First-principles data

PBE+D3(BJ) gives phosphorus incorporated on the selenium sublattice in trigonal HfZrS₃Se (No. 156) (substituted fraction x = 1/4) a ΔE_sub of 2.09 eV.

PBE gives a (110) slab of orthorhombic Cs₂Au₂Br₃Cl₃ (No. 42) (4.0 Å slab) (remark: doubtful: the k-mesh, or the interpolation on it, may be too coarse) a mean NN distance of 2.623 Å and a minimum distance between any two atoms of 2.328 Å.

PBE+D3(BJ) predicts that Co substituting for Cu in CuHFCl (R3m) (under -1% of biaxial strain in the (0001) plane (on the ordered crystal's own axes), 1 in 8) has a net spin magnetisation per cell of 2 μ_B and a largest local spin magnetic moment μ_spin of 1.829 μ_B.

AM05 predicts that tetragonal K₂ReICl₅ (No. 107) (remark: doubtful) has a m_e* of 1.55 mₑ.

PBEsol0 predicts that monoclinic HfSn₃S₈ (No. 8) has a theoretical widest band gap in the vicinity of the Fermi level of 1.772 eV and a theoretical energy separation between the highest filled and lowest empty states of 1.772 eV.

BLYP+D3 predicts that a (11-20) slab of rhombohedral GeSiC₂ (No. 160) (hydrogen-terminated film, 6.3 Å thick) has a valence band maximum below the vacuum level of 4.65 eV.

PBEsol gives a neutral carbon vacancy (site 2 of 4) in monoclinic GeSi₄C₄Sn (No. 8) (vs. pure elements, 30 atoms/cell) a formation energy of 2.91 eV.

PBE gives a (111) film of Au (about 12 Å thick) a D(E) averaged from about 0.2 eV below to about 0.2 eV above E_F of 0.291 states/eV per atom.

PBEsol predicts that orthorhombic Zn₃STe₂ (No. 21) has a ΔE_f of -0.49 eV/atom.

r²SCAN gives the (11-20) surface of ferroelectric LiNbO3 (R3c) (10.1 Å film) a valence band maximum below the vacuum level of 7.26 eV.

PBEsol predicts that a (101) slab of L10 CoPt (No. 123) (13.1 Å slab) has a work function φ of 5.34 eV.

SevenNet-0 (machine-learned potential) gives TiRu2GeO8 (Immm) a v_t (polycrystal) of 3.415 km/s and a Debye temperature derived from elastic moduli of 520.4 K.

PBEsol predicts that monoclinic HfZr₂TiO₈ (No. 6) has a cell length a of 5.335 Å, a lattice parameter b of 3.408 Å and a cell parameter along the c axis of 7.579 Å.

PBEsol predicts that a (11-20) slab of trigonal zinc silicon phosphide (ZnSiP₂) (No. 156) (5.6 Å slab) has a surface energy γ of 0.70 J m-2.

rev-vdW-DF2 predicts that a nanosheet of monoclinic MoSSe (No. 8) (1-layer) has a hole effective mass (harmonic mean over directions) of 0.644 mₑ.

PBEsol predicts that tetragonal TiNiSi₂ (No. 123) has a K_0 of 171 GPa.